tetragonal rutile SnO₂, Re-on-Sn substitution, total magnetization (μB): 2 for q = +1, 3 for q = 0 by hybrid DFT (HSE06) (remark: such values missed their lab check) → relaxation energy (charge +1, from the geometry of charge 0) 0.88 eV, Huang Rhys factor (charge +1, from the geometry of charge 0) 14, effective phonon energy (charge +1, along the +1/0 configuration coordinate) 56 meV, relaxation energy (charge 0, from the geometry of charge +1) 0.92 eV, Huang Rhys factor (charge 0, from the geometry of charge +1) 15, effective phonon energy (charge 0, along the +1/0 configuration coordinate) 55 meV
cubic titanium nitride (TiN) [Fm-3m, cubic], vacancy-assisted Sc migration, substitutional on the Ti site, paired with V_Ti by RPBE on r2SCAN geometries (remark: not checked against measurements; activation energies built on it missed their lab check) → migration barrier (in all three dimensions) 3.59 eV, top of the highest hop in which the guest moves (above the lowest guest-vacancy pair) 3.59 eV